First-principles data

PET-OMAD-S (machine-learned potential) predicts that GaB₂N₂P (I-4m2) has a shear modulus (Hill average) of 136.9 GPa, a Young's modulus (Hill average) of 335.1 GPa, an elastic constant C11 of 383.0 GPa, an elastic constant C12 of 50.03 GPa, an elastic constant C13 of 144.3 GPa and an elastic constant C33 of 395.7 GPa.
HSE gives SrCaLa₂Cu (P4/mmm) a theoretical band gap of 0.0 eV.
GGA-PBEsol predicts that Ca₂Au₂PSb (P3m1) has a formation energy of -0.8 eV per atom.
vdW-DF3-opt2 predicts that TiV₃ (P4/nmm) has a density of states within about 0.2 eV of the Fermi level of 1.747 states/eV per atom.
MS-B86bl predicts that NbMn₄Cd (F-43m) (same cell size and shape as NbMn₄In) (remark: doubtful: the run may have ended in a false, metastable or unconverged electronic or spin state) has a net magnetic moment of 1.1 μB per atom.
r²SCAN predicts that CuGaCl4 (I-4) (+2% biaxial strain in the (001) plane, other dimensions held) has a static dielectric constant of 5.
GFN1-xTB (tight binding) predicts that GeSi₃ (R3m) ((0001)-plane biaxial strain: -1.6%) has a volume of 22 Å³ per atom.
GGA-PBEsol gives AcSBr (P4/nmm) (uniaxially strained by -2.4% along [001]) (remark: without LO-TO splitting) a highest zone-center phonon frequency of 252 cm⁻¹.
GGA-PBEsol predicts that tetragonal molybdenum monoboride has a lowest optical phonon at the zone centre (negative if imaginary) of 164.4 cm⁻¹.
LDA predicts that Ca₂MnAg₃Ge₄ (C222) (remark: doubtful: it includes the strain energy of another functional's geometry) has an energy of mixing from CaAg2Ge2 and CaMn2Ge2 in the I4/mmm structure of -11.23 meV/atom.
SevenNet-l3i5 (machine-learned potential) gives Au3Hg2In3Te8 (P-4) a lowest optical phonon at the zone centre (negative if imaginary) of 14.37 cm⁻¹.
GGA-PBEsol gives MoRhNi (P6₃/mmc) (same cell size and shape as TaRhNi) a density of states within about 0.2 eV of the Fermi level of 1.577 states/eV per atom, a spin polarisation near the Fermi level of 15.68 % and a largest spin moment on one atom of 0.347 μB.